Calculated properties

a freestanding Hf₀.₅Zr₀.₅O₂ membrane with (-101) faces and 8 cation layers, derived from the monoclinic P21/c polymorph (alternating Hf and Zr planes, 4 H₂O adsorbed per 35 Å² cell on each surface) was studied in one-shot HSE06 on r²SCAN+rVV10 orbitals and geometries (remark: the same calculation in r2SCAN+rVV10 missed its lab check), where its surface energy (mean of both faces, relative to the crystal and free H2O at 0 K) equals -0.45 J/m² and its energy change from the bare film (per H2O taken up, negative if favorable) equals -1.018 eV.
Within one-shot HSE06 on r²SCAN+rVV10 orbitals and geometries, a freestanding HfO₂ membrane with (100) faces and 6 cation layers, derived from the monoclinic P21/c polymorph (2 HCl adsorbed on each surface per 27 Å² cell) (remark: not checked against measurements) is found to have a surface energy (mean of both faces, relative to the crystal and free HCl at 0 K) of -0.04 J/m², an energy relative to the bulk monoclinic (P21/c) phase and free HCl at 0 K of -12.2 meV per cation and an energy change from the bare film (per HCl taken up, negative if favorable) of -1.587 eV.
a free-standing (001) slab of polar orthorhombic (Pca21) ZrO₂ with 8 cation layers (polar along c, added OH⁻/H⁺ ion pairs at 1 per 27 Å² cell, anion on the positive face and cation on the negative) was studied in r²SCAN on r²SCAN+rVV10 geometries (remark: not checked against measurements), where its surface energy (mean of both faces, relative to the crystal and free H2O at 0 K) equals 1.23 J/m², its energy relative to the bulk monoclinic (P21/c) phase and free H2O at 0 K equals 306.8 meV per cation and its energy of the crystal that it was cut from relative to the bulk monoclinic (P21/c) phase equals 50.0 meV per cation.
Within PBEsol on r²SCAN+rVV10 geometries, a free-standing α-Al₂O₃(11-20) slab (corundum, R-3c) with 6 cation layers (planes indexed using lattice constants 4.8, 4.8, 13.0 Å, surface oxygen replaced by NH, 2 on each face of the 36 Å² cell) (remark: not checked against measurements) is found to have a surface energy (mean of both faces, relative to the crystal and free NH3 and H2O at 0 K) of 2.79 J/m², an energy relative to the bulk α (corundum, R-3c) phase and free NH3 and H2O at 0 K of 516.3 meV per cation and an energy change from the bare film (per O replaced by NH, taking up NH3 and giving off H2O, negative if favorable) of 0.706 eV.